Simulation summary

- hexagonal diamond tin: r²SCAN ρ 5.57 g/cm³, signed distance to the hull of all other phases (positive above) 17 meV/atom, atomisation energy per atom 3.24 eV/atom, density of states at the Fermi energy 0.02 per eV per atom [experiment: Sn (I41/amd): cohesive energy = 3.14 eV per atom (0 K); Sn (β (white, tetragonal), I41/amd): density = 7.298 g/cm³]